When WPt5 (P4/mmm, no. 123) is calculated with optB88-vdW, the formation energy is -0.15 eV/atom.
We ran DFT (PBEsol) on NaHf2N3 (P-3m1, no. 164) and found that its formation energy is -1.60 eV/atom.
We ran HSE06 hybrid DFT on PbSi6C3Ge4 (R3m) (remark: doubtful: it includes the strain energy of another functional's geometry) and found that its formation energy is 0.45 eV/atom.
When FeCoGa (P6_3/mmc, no. 194) is calculated with RPA@PBEsol (remark: doubtful: it includes the strain energy of another functional's geometry), the formation energy is -0.11 eV/atom.